DFT results

Task: estimate the rev-vdW-DF2 result for the band of the O-H stretch of hydrogen-bonded OH bonded to Si (one mode per cell) at the reacting site after the step O-H* + O-Si(nPr)Cl2* → (O)2Si(nPr)Cl* + HCl (earlier: Si(nPr)Cl3 binds at O-H and loses Cl as HCl) on a-SiO₂ surface at a coverage of 4.1 OH/nm² (1.5 nm² cell) (remark: such values missed their lab check in r2SCAN+rVV10; one small patch, and a learned potential made the glass; the product may have lower forms).
Answer: harmonic frequency 3497 1/cm